Calculated properties

With DD-PBE0 + transition-state theory with r2SCAN prefactors, we obtain for H interstitial in low-density amorphous InGaZnO4 (5.53 g/cm³) (sample #6, 168 atoms) (remark: a learned potential made the glass; the activation energy is too high, to judge by measurements) a log10 of the defect's diffusivity in cm²/s (at 100 °C, Fermi level at the conduction band minimum, with trapping at charge -1) of -20.9, a log10 of the defect's diffusivity in cm²/s (at 200 °C, Fermi level at the conduction band minimum, with trapping at charge -1) of -16.9 and a log10 of the defect's diffusivity in cm²/s (at 300 °C, Fermi level at the conduction band minimum, with trapping at charge -1) of -14.2.